crystal & case & method & remark & result \\
\hline
gaseous HfCl3(OAc) & name: (acetato)trichlorohafnium & ωB97M-V//ωB97X-D3(BJ) & - & energy of the relaxed cation relative to the cation at the neutral geometry -0.98 eV; anion relaxation energy (E$_{relaxed}$ − E$_{neutral}$ geometry) -0.54 eV \\
gaseous GaOI & name: iodooxogallium & ωB97M-V//ωB97X-D3(BJ) & - & energy of the relaxed cation relative to the cation at the neutral geometry -0.23 eV; anion relaxation energy (E$_{relaxed}$ − E$_{neutral}$ geometry) -1.06 eV \\
gaseous Mg(NH2)(NEtMe) & name: amido(ethylmethylamido)magnesium & ωB97M-V//ωB97X-D3(BJ) & - & energy of the relaxed cation relative to the cation at the neutral geometry -0.24 eV \\
gaseous BCl2(dmae) & name: dichloro(2-dimethylaminoethoxy)borane & ωB97M-V//ωB97X-D3(BJ) & - & energy of the relaxed cation relative to the cation at the neutral geometry -0.57 eV \\
gaseous GeBr4 & name: germanium tetrabromide & ωB97M-V//ωB97X-D3(BJ) & - & energy of the relaxed cation relative to the cation at the neutral geometry -0.69 eV; anion relaxation energy (E$_{relaxed}$ − E$_{neutral}$ geometry) -0.95 eV \\
gaseous IrFCl & name: chlorofluoroiridium & ωB97M-V//ωB97X-D3(BJ) & - & energy of the relaxed cation relative to the cation at the neutral geometry -0.05 eV; anion relaxation energy (E$_{relaxed}$ − E$_{neutral}$ geometry) -0.05 eV \\
gaseous Fe(C4H6)(CO)3 & name: (butadiene)tricarbonyliron & ωB97M-V//ωB97X-D3(BJ) & - & energy of the relaxed cation relative to the cation at the neutral geometry -0.67 eV \\
gaseous ZnMe(dmp) & name: (3-dimethylaminopropyl)(methyl)zinc & ωB97M-V//ωB97X-D3(BJ) & - & energy of the relaxed cation relative to the cation at the neutral geometry -1.00 eV \\
gaseous Hf(MeCp)Me(OMe) & name: methoxo(methyl)(methylcyclopentadienyl)hafnium & ωB97M-V//ωB97X-D3(BJ) & - & energy of the relaxed cation relative to the cation at the neutral geometry -0.17 eV \\
gaseous SiH2I & name: iodosilyl radical & ωB97M-V//ωB97X-D3(BJ) & - & energy of the relaxed cation relative to the cation at the neutral geometry -0.84 eV; anion relaxation energy (E$_{relaxed}$ − E$_{neutral}$ geometry) -0.76 eV \\
gaseous AlMe2(GeH3) & name: (germyl)dimethylaluminium & ωB97M-V//ωB97X-D3(BJ) & - & energy of the relaxed cation relative to the cation at the neutral geometry -0.84 eV \\
gaseous GaCl2(OiPr) & name: dichloro(isopropoxo)gallium & ωB97M-V//ωB97X-D3(BJ) & the ion is at best metastable & energy of the relaxed cation relative to the cation at the neutral geometry -0.73 eV \\